DLPNO-CCSD(T)/CBS//B3LYP-D4 plus ωB97M-V/SMD solvation with no outer waters gives the aqueous equilibrium [Zn(NH2OH)2(H2O)4]²⁺ + NH2OH ⇌ [Zn(NH2OH)3(H2O)3]²⁺ + H2O (ligand, in any protonation state: hydroxylamine) (remark: the same calculation in ωB97M-V/SMD missed its lab check; the method's mean absolute error on like measurements is 9.5 log units; a structure keeps a stray imaginary mode) a log K for binding at 25 °C of 1.7. ωB97M-V/C-PCM//B3LYP-D4 with no outer waters predicts that the binding of Br⁻ to [Mg(H<sub>2</sub>O)<sub>6</sub>]²⁺ in aqueous solution to form [MgBr(H<sub>2</sub>O)<sub>5</sub>]⁺ and H<sub>2</sub>O (remark: the same calculation in ωB97M-V/SMD missed its lab check) has a log K for binding at 25 °C of 1.7. r2SCAN-D4/SMD//B3LYP-D4 with no outer waters gives the conversion of aqueous [Ge(H<sub>2</sub>O)<sub>4</sub>]²⁺ to [Ge(H<sub>2</sub>PO<sub>4</sub>)(H<sub>2</sub>O)<sub>3</sub>]⁺ by uptake of H<sub>2</sub>PO<sub>4</sub>⁻ and loss of H<sub>2</sub>O (ligand, in any protonation state: phosphate) (remark: the same calculation in ωB97M-V/SMD missed its lab check; the method's mean absolute error on like measurements is 10.1 log units) a log K for binding at 25 °C of 13.3. r2SCAN-D4/SMD//B3LYP-D4 with 12 explicit outer waters gives the formation of [Sn(C<sub>2</sub>O<sub>4</sub>)<sub>2</sub>]²⁻ from [Sn(C<sub>2</sub>O<sub>4</sub>)(H<sub>2</sub>O)<sub>2</sub>] and C<sub>2</sub>O<sub>4</sub>²⁻ with release of 2 H<sub>2</sub>O in aqueous solution (ligand, in any protonation state: oxalate) (remark: the same calculation in ωB97M-V/SMD missed its lab check; the method's mean absolute error on like measurements is 2.9 log units) a log K for binding at 25 °C of 8.6.